{"compound": "HgBiSb", "space_group": "C2/m", "method": "r2SCAN+rVV10", "electron occupation of the 5d subshell per mercury atom": 10, "centroid of the occupied Hg 5d PDOS (EF = 0) [eV]": -7.29, "electron occupation of the 6s subshell per bismuth atom": 1.9, "centroid of the occupied Bi 6s PDOS (EF = 0) [eV]": -11.06, "electron occupation of the 6p subshell per bismuth atom": 3.0, "centroid of the occupied Bi 6p PDOS (EF = 0) [eV]": -3.24}